Task: estimate the r2SCAN meta-GGA result for SmPS (space group Pnma).
Answer: highest phonon frequency 430 cm-1, mean phonon frequency 211 cm-1, Debye temperature of the mean phonon frequency 404 K, widest phonon gap 47 cm-1, zero point energy 39.2 meV/atom and isochoric specific heat at 298 K 0.317 J/(g K)

Q: What does r2SCAN meta-GGA give for ordered MgSn0.5Si0.5P2 (space group I-4)?
A: The highest mode slope is 8.6 cm-1/GPa, the highest mode Gruneisen parameter is 1.31, the least Gruneisen parameter of modes from 50 cm-1 is -1.3 and the bulk modulus is 70 GPa.

Task: estimate the r2SCAN meta-GGA result for BeSe2Zn (space group P-4m2).
Answer: isochoric specific heat at 298 K 0.378 J/(g K)

Q: What does r2SCAN + spin-orbit coupling give for CB electrons in Ba2O16Zr7 (space group R-3)?
A: The Seebeck coefficient at 900 K (doping 1e+18 per cm³) is -754 μV/K, the Seebeck coefficient at 900 K (doping 1e+19 per cm³) is -556 μV/K, the Seebeck coefficient at 900 K (doping 1e+20 per cm³) is -357 μV/K and the Seebeck coefficient at 900 K (doping 1e+21 per cm³) is -160 μV/K.

Q: What does r2SCAN+U+rVV10 give for (VO)2F4·3H2O (space group C2/c)?
A: The rms displacement along one axis at 0 K (V) is 0.042 Å, the rms displacement along one axis at 0 K (O) is 0.070 Å, the rms displacement along one axis at 0 K (H) is 0.140 Å and the rms displacement along one axis at 0 K (F) is 0.063 Å.

Task: estimate the r2SCAN meta-GGA result for PtS (platinum(II) sulfide) (space group P42/m).
Answer: vibrational free energy (50 K) 45 meV/atom, vibrational free energy (100 K) 42 meV/atom, vibrational free energy (200 K) 27 meV/atom, vibrational free energy (298 K) 3 meV/atom, vibrational free energy (600 K) -111 meV/atom and vibrational free energy (1000 K) -319 meV/atom

Task: estimate the r2SCAN + spin-orbit coupling result for ordered MoTe0.5SeS0.5 (space group P3m1) (remark: The undoped crystal's own electrons and holes change the coefficient by 10 μV/K or more up to 10²⁰ per cm³ at 300 K, up to 10²⁰ at 600 K and up to 10²¹ at 900 K, and the second set's often at heavier doping and lower temperature too. Those values hang on the overlap, and on giving electrons and holes the same relaxation time. r2SCAN can close a real gap. HSE06 gives these bands no gap).
Answer: undoped Seebeck coefficient (300 K) 24 μV/K, undoped Seebeck coefficient (600 K) 12 μV/K and undoped Seebeck coefficient (900 K) 2 μV/K

Q: What does r2SCAN meta-GGA give for CaNb2O6 (space group Pbcn) (at 600 K)?
A: The frequency below which heat is carried (50%) is 70 cm-1 and the frequency below which heat is carried (90%) is 304 cm-1.